[GGA-PBE] Sn3Zn2HgP6 [P-4m2]: average volume per atom = 24.2 Å³/atom